DFT results

crystal; space group; theory; formation energy [eV per atom]; lab value
Li7Fe9O16; P-1; r2SCAN+U; -1.9; -
molybdenum(V) chloride; #52; r2SCAN+U+rVV10; -0.9; MoCl5 (C2/m): formation enthalpy -527.4 kJ/mol (298 K)
BaMgSiSe4; Ama2; PBE; -1.2; -
Rb2HfF6; P-3m1; r2SCAN+rVV10; -3.7; -
BeBCN3; #36; r²SCAN; -0.8; -
Ni2MgLiO4; #74; PBE; -1.4; -
Lu17Sr6LiO32; #6; HSE06; -3.4; -
Co5CrGe2; #123; PBE; -0.1; -